Computed values

Task: estimate the r2SCAN+rVV10 shifted to the HSE06 gap result for He (space group Fm-3m).
Answer: lowest photon energy with direct absorption coefficient α_dir ≥ 10 μm⁻¹ 18.73 eV, α_dir(589 nm) 0.00 per μm and photovoltaic efficiency limit of a 0.5 μm film from direct optical transitions 0.0 %

Q: What does r2SCAN shifted to the HSE06 gap give for Cs2KRhH6 (space group Fm-3m)?
A: The lowest photon energy with direct absorption coefficient α_dir ≥ 10 μm⁻¹ is 5.10 eV, the α_dir(589 nm) is 0.00 per μm and the photovoltaic efficiency limit of a 0.5 μm film from direct optical transitions is 0.0 %.

Q: What does r2SCAN+rVV10 shifted to the HSE06 gap give for Fr2ThBr6 (space group Fm-3m)?
A: The lowest photon energy with direct absorption coefficient α_dir ≥ 10 μm⁻¹ is 5.59 eV, the α_dir(589 nm) is 0.00 per μm and the photovoltaic efficiency limit of a 0.5 μm film from direct optical transitions is 0.0 %.

Q: What does r2SCAN shifted to the HSE06 gap give for Y2(CO3)3 (space group I213)?
A: The lowest photon energy with direct absorption coefficient α_dir ≥ 10 μm⁻¹ is 7.97 eV, the α_dir(589 nm) is 0.00 per μm and the photovoltaic efficiency limit of a 0.5 μm film from direct optical transitions is 0.0 %.

Q: What does r2SCAN+U shifted to the HSE06 gap give for Ca3Mo2Si3O12 (space group Ia-3d)?
A: The lowest photon energy with direct absorption coefficient α_dir ≥ 10 μm⁻¹ is 6.28 eV, the α_dir(589 nm) is 0.00 per μm and the photovoltaic efficiency limit of a 0.5 μm film from direct optical transitions is 0.2 %.

Q: What does r2SCAN shifted to the HSE06 gap give for FrAgF5 (space group Immm)?
A: The lowest photon energy with direct absorption coefficient α_dir ≥ 10 μm⁻¹ is 1.43 eV and the photovoltaic efficiency limit of a 0.5 μm film from direct optical transitions is 31.0 %.

Task: estimate the r2SCAN shifted to the HSE06 gap result for RbK2CrH6 (space group Fm-3m).
Answer: lowest photon energy with direct absorption coefficient α_dir ≥ 10 μm⁻¹ 5.93 eV, α_dir(589 nm) 0.00 per μm and photovoltaic efficiency limit of a 0.5 μm film from direct optical transitions 0.0 %

Q: What does r2SCAN+rVV10 shifted to the HSE06 gap give for Fr2LiSmI6 (space group Fm-3m)?
A: The lowest photon energy with direct absorption coefficient α_dir ≥ 10 μm⁻¹ is 4.29 eV, the α_dir(589 nm) is 0.00 per μm and the photovoltaic efficiency limit of a 0.5 μm film from direct optical transitions is 0.0 %.